First-principles data

Compound  Space group  System  Method  Remark  Result
Ge(100)-(2×1) surface with all dimers doubly occupied by H (one per dimer atom)  -  recoil ejection of H from the surface, θ = 25° from the outward normal, φ random over open azimuths, highest atom H bound to the surface by 1 H-Ge bond, E$_R$ = 3.262 eV, 1.28 nm² cell, T = 0 K, one trajectory  r²SCAN molecular dynamics  -  vertical rise Δz of H at 2.73 fs 0.56 angstrom; vertical rise Δz of H at 6.02 fs 1.02 angstrom; vertical rise Δz of H at 12.08 fs 1.55 angstrom
a-InGaZnO (In:Ga:Zn = 5:1:6)  -  O atom (bonded to 4 In at 2.08 to 2.32 Å), sample 6, generated by quenching, no defect introduced  r²SCAN  such values missed their lab check; a learned potential made the glass  nuclear quadrupole coupling constant C_Q of ¹⁷O 1.89 MHz; asymmetry η$_Q$ of the quadrupole coupling tensor 0.36
O3 W1  P2$_1$/c  Re$_\text{W}$ defect  r²SCAN  -  Bader charge on Re for defect charge state q = +1 3.17 e
germanium-doped cubic BN (space group F-43m), 6.25% N-site substitution, 5.3×10²¹ cm⁻³  -  periodic impurity array (q = 0), undoped r2SCAN latt. params., site sym. -43m, w/o SOC  HSE06 on r²SCAN geometries  not checked against measurements  computed energy gap of the pure host crystal 5.787 eV
In-Zn-O in the amorphous phase (In:Zn at. ratio 5:1)  -  O vacancy holding one H (charge +1)  r²SCAN  not checked against measurements; a learned potential made the glass; with the core hole its sign may differ; some sites include a lasting rearrangement of the glass  1σ scatter of initial-state O 1s core-level binding-energy shifts over 21 sites, each averaged over the O within 4 Å of the defect, with respect to the same atoms in the defect-free structure 0.08 eV
wurtzite-type AlN with zinc substituted on 16.7% and zirconium on 16.7% of the cation sites  -  uniform switching path through layered-hexagonal, (0001) film, ε$_{biax}$ = -2%, one quasirandom Al$_{32}$Zn$_8$Zr$_8$N$_{48}$ cell  r²SCAN+rVV10  -  volume per cation at the transition state 20.74 Å³; (c/a)_TS 1.524; computed VBM–CBM gap (at the transition state) 1.44 eV
hydroxylated MgO(111), bridging OH density 13.1/nm²  -  band of the bend of OH bonded to three Mg (mixed with the bend of OH bonded to Hf and three Mg; the 4th highest in wavenumber of 4 such; 6 modes per cell) at the reacting site after the step O-H* + Hf(NMe2)4 → O-Hf(NMe2)3* + HNMe2, 0.9 nm² surface cell  rev-vdW-DF2  such values missed their lab check in r2SCAN+rVV10; the product may have lower forms; less sure, as it couples to atoms that were held  intensity-weighted band centre (harmonic) 596 cm^-1
gaseous ScCl3(NCMe)  -  name: (acetonitrile)trichloroscandium  ωB97M-V//ωB97X-D3(BJ)  -  RMS orbital radius r$_{rms}$ of the additional electron in the rearranged negative ion 1.8 angstrom
a-InGaZnO$_4$ terminated by OH at an areal density of 6.9 nm⁻²  -  band of the O-H stretch of OH bonded to Ga (one mode per cell) at the reacting site before the step O-H* + Si(OEt)4 → O-Si(OEt)3* + EtOH, 1.2 nm² surface cell  GGA-PBEsol  one small patch, and a learned potential made the glass  d$_{avg}$ of the bonds involved in the stretching mode 0.971 angstrom
the reaction RuCl4* → RuCl3* + Cl* on Al-terminated RuAl(100) precovered with 2.8 CH3CH(CH2)CH3 per nm²  -  1.07 nm² cell  harmonic transition-state theory on rev-vdW-DF2  this method missed its lab check on clean surfaces' barriers; the layer rearranges into a higher form than its reference, and a lower one may exist; may be too fast, as any rise to the separated fragments isn't counted  log10 of the forward rate constant in s⁻¹ at 200 °C 7.3; log10 of the forward rate constant in s⁻¹ at 300 °C 8.3; log10 of the forward rate constant in s⁻¹ at 400 °C 9.0
a single Ni adatom on monolayer 1T-PtS2  -  -  HSE06//r²SCAN+rVV10  the same calculation in r2SCAN+rVV10 missed its lab check on barriers  hopping barrier along the easiest diffusion direction 0.182 eV
InF$_3$ surface with (01$\bar{1}$2) orientation  -  reaction In* + F* + CF3COOH(g) → In(CF3COO)* + HF(g) at a top In atom (originally bonded to 6 F), 1.17 nm² supercell  rev-vdW-DF2//r²SCAN+rVV10  not checked against measurements  reaction energy for uptake of the ligand -0.61 eV